First-principles data

chalcopyrite CuGaTe2
functional: a fit to the RPA's screening (on r2SCAN's bands)
inverse screening length μ: 1.18 Å⁻¹

Te5 Ti1 in P2/m
functional: r2SCAN+rVV10
net spin moment: 0.0 μ_B/atom

Hf3 Ni1 Si3(001) in C2/m
functional: BEEF-vdW, on RPBE's structures
adsorption energy ΔE_H calculated with the BEEF-vdW functional: -0.50 eV
CO adsorption energy (BEEF-vdW): -1.44 eV
BEEF-vdW adsorption energy difference E_ads(H) − E_ads(CO): 0.94 eV

Si16TeS31 in C2
functional: B3LYP
net spin moment: 0.0 μ_B/atom

B2 Ga1 O6 Sc1(10-14) in R-3
functional: r2SCAN
semi-local DFT electron affinity (EA): 2.85 eV
ionisation potential from a semi-local functional: 7.90 eV

LiNbO3-type ZnGeO3(11-20) in R3c
functional: r2SCAN+rVV10
semi-local DFT electron affinity (EA): 5.59 eV
ionisation potential from a semi-local functional: 8.11 eV

ZrRhCu2 in I4/mmm
functional: r2SCAN+rVV10
rigidity modulus: 52 GPa
modulus of elasticity: 141 GPa

Si1 Ta1 Ti1 in P-62m
functional: r2SCAN
volumetric mass density: 9.09 g/cc
atomisation energy per atom: 6.43 eV/atom
total DOS at the Fermi energy: 0.59 per eV per atom

Hf2 Na6 O7 in C2/c
functional: HSE06
calculated direct band gap: 4.86 eV

LuNi4P2 in P42/mnm
functional: r2SCAN
ΔHf: -0.9 eV/atom

Hf3 Sb1 in I-4
functional: r2SCAN
calculated band gap Eg: 0.0 eV

C4 O3 Zr8 in C2/m
functional: PBEsol
volumetric mass density: 6.98 g/cc
energy above the convex hull of competing phases: 44 meV/atom
total DOS at the Fermi energy: 0.34 per eV per atom